Simulation summary

crystal, theory, result
CaO(100)/Mg2PN3(100) stack, r²SCAN+rVV10 with HSE06 band edges, VBO (CaO − Mg2PN3) -1.44 eV; CBO (CaO − Mg2PN3) -1.28 eV
F-43m ZnTe(110) on F-43m CdS(110), r²SCAN+rVV10, work of separation 1.06 J/m2; shortest distance across the interface 2.32 Å; interfacial dipole -0.0653 eV
Xe(110)/ZnTe(110) stack, r²SCAN+rVV10 with HSE06 band edges, VBO (Xe − ZnTe) -2.99 eV; CBO (Xe − ZnTe) 1.95 eV
NaHF2(01-12)/GeAsSe(001) stack, r²SCAN+rVV10 with HSE06 band edges, VBO (NaHF2 − GeAsSe) -3.79 eV; CBO (NaHF2 − GeAsSe) 3.35 eV